First-principles data

tetragonal Ga2 Te4 Zn1 (I$\bar{4}$2m) / r2SCAN+rVV10 / rms atomic displacement of zinc per Cartesian direction at 0 K 0.050 Å / rms atomic displacement of gallium per Cartesian direction at 0 K 0.046 Å / rms atomic displacement of tellurium per Cartesian direction at 0 K 0.040 Å
triclinic Ba1 O8 V3 (P$\bar{1}$) / r2SCAN+U / rms atomic displacement of barium per Cartesian direction at 0 K 0.045 Å / rms atomic displacement of vanadium per Cartesian direction at 0 K 0.041 Å / rms atomic displacement of oxygen per Cartesian direction at 0 K 0.062 Å